r2SCAN+rVV10 predicts that P6<sub>3</sub>/mmc V<sub>2</sub>AlC(0001) deposited on R-3c InF<sub>3</sub>(0001) has a d<sub>min</sub> (film–substrate) of 1.90 Å and an interface dipole potential step ΔV of 0.01 eV.